Si5C3Ge2 [Imm2], +3% biaxial strain in the (001) plane | PBEsol | density of states within about 0.2 eV of the Fermi level 0.142 states/eV per atom | energy relative to the unstrained cell 16.86 meV/atom | mean in-plane stress, positive in tension 6.614 GPa
rhombohedral ZrTaCSi [R3m] | SevenNet-0 (machine-learned potential) | formation energy -0.7 eV per atom
HgZnSSe [R3m] | Stillinger-Weber (force field) | shear modulus (Hill average) 25.47 GPa | Young's modulus (Hill average) 67.98 GPa | elastic constant C11 100.4 GPa | elastic constant C12 51.10 GPa | elastic constant C13 49.20 GPa | elastic constant C33 116.7 GPa
orthorhombic AgNiAsO4 [Cmcm] | PBE+U | lattice constant a 5.555 Å | lattice constant b 9.073 Å | lattice constant c 6.838 Å
trigonal Cu2InAlO4 [P-3m1], (10-10) plane strained biaxially by +3% | SevenNet-l3i5 (machine-learned potential) | energy relative to the unstrained cell 20.40 meV/atom | mean in-plane stress, positive in tension 8.681 GPa
Sn2GeSiO8 [Cmmm] | PBEsol | calculated smallest direct gap 1.397 eV
RbOH [Cmcm], +3% shear strain between [010] and [001] | TPSS (remark: doubtful: it relaxed to a cell whose proportions differ from the given one's by over 8%) | calculated band gap 3.2 eV
rhombohedral LuTeF [R-3m] | PBEsol | bulk modulus 65 GPa